First-principles data

PBEsol run on Nb2MoWB2 [Pm] finished: volume = 12.7 Å³ per atom
HSE06 run on Cs₂PbCd₂Se₄ [C2/m] finished: volume = 33.7 Å³ per atom
PET-OMAD-S (machine-learned potential) run on Y₂ScGe₂ [P4/mbm] finished: volume = 22.2 Å³ per atom
r2SCAN run on Al₃BAs₄ [Cm] finished: volume = 20.5 Å³ per atom
PBEsol run on Sn₃SiO₈ [C222] finished: volume = 12.3 Å³ per atom
PET-OMAD-S (machine-learned potential) run on Ti2VIr3 [P4/mmm] finished: volume = 14.2 Å³ per atom
LAK run on Rb₂PdBr₃I [Amm2] finished: volume = 39.0 Å³ per atom
PBEsol run on lanthanum fluoride selenide (LaSeF) [P6₃/mmc] finished: volume = 20.5 Å³ per atom
PET-OMAD-S (machine-learned potential) run on SnGe [C2/m] finished: volume = 28.5 Å³ per atom
MEAM (force field) run on L10 CoNi [P4/mmm] finished: volume = 11.0 Å³ per atom
r2SCAN run on Hf₄AlP [P4/mcc] finished: volume = 18.8 Å³ per atom
MACE-MPA-0 (machine-learned potential) run on Ti₃VRh₄ [I4/mmm] finished: volume = 14.6 Å³ per atom
r²SCAN+rVV10+SOC run on La₂InGa [P4/mmm] finished: volume = 28.4 Å³ per atom
PET-OMat-S (machine-learned potential) run on Ta2Ti [P63/mmc] finished: volume = 18.1 Å³ per atom
PET-MAD-S 1.6 (machine-learned potential) run on AgIn3 [P-6m2] finished: volume = 23.5 Å³ per atom
r²SCAN+D3(BJ) run on Bi₂SSe₂ [R3m] finished: volume = 28.0 Å³ per atom